CuAgBr$_{2}$ (space group R3m, #160) was studied in PBEsol, where its effective mass of electrons equals 0.12 m_0. Within PBE+D3(BJ), GeSi$_{2}$N$_{4}$ (space group Pm, #6) (under biaxial strain of -2.4% in the (100) plane) is found to have an effective mass of electrons of 0.49 m_0. Within PBE, a two-dimensional structure of Sn$_{2}$GeSe$_{6}$ is found to have an effective mass of electrons of 0.30 m_0. Within PBEsol, NiCO3 (space group R-3c) (-1% uniaxial strain along [11-20]) (remark: doubtful) is found to have an effective mass of electrons of 5.62 m_0.